Calculated properties

crystal  space group  functional  result
K2UHfN4  P2/m  HSE  calculated smallest direct band-gap energy E_g,dir 2.30 eV; calculated SOC-corrected band gap 2.12 eV; calculated spin-orbit-corrected direct band-gap energy 2.23 eV
wurtzstannite Cu2ZnSnS4  -  HSE  calculated smallest direct band-gap energy E_g,dir 1.22 eV; calculated SOC-corrected band gap 1.22 eV; calculated spin-orbit-corrected direct band-gap energy 1.22 eV
K4(H2P2O7)2·H2O  #15  HSE  calculated smallest direct band-gap energy E_g,dir 7.21 eV; calculated SOC-corrected band gap 7.12 eV
BiCdO2F  #11  HSE  calculated smallest direct band-gap energy E_g,dir 3.96 eV; calculated SOC-corrected band gap 3.78 eV; calculated spin-orbit-corrected direct band-gap energy 3.84 eV